Crystal & Symmetry & Method & Plasma frequency ω$_p$ [eV] & rms band velocity at the Fermi level [×10⁵ m/s] & Product of resistivity and mean free path [×10⁻¹⁶ Ω m²] & Minimum plasma energy ħω_p [eV] & Largest intraband plasma frequency [eV] & Resistivity–mean free path product along the best axis [×10⁻¹⁶ Ω m²] \\
\hline
MgRh$_6$As$_4$ & P$\bar{6}$m2 & DFT (r2SCAN) & 2.70 & 3.09 & 22.9 & 2.65 & 2.80 & 21.9 \\
WFeNi$_2$ & I4/mmm & DFT (r2SCAN) & 4.12 & 3.45 & 11.1 & 3.86 & 4.25 & 10.5 \\
Ni3RhSe6 & R3 & DFT (r2SCAN) & 1.19 & 1.89 & 75.6 & 1.13 & 1.29 & 70.9 \\
Fe$_2$Co & P$\bar{3}$m1 & DFT (r2SCAN) & 6.10 & 6.16 & 10.8 & 6.09 & 6.12 & 10.7 \\